We ran rVV10 on a sheet of FeRhSe2 in P-4m2 (1 layer) and found that its density of states within about 0.2 eV of the Fermi level is 0.490 states/eV per atom.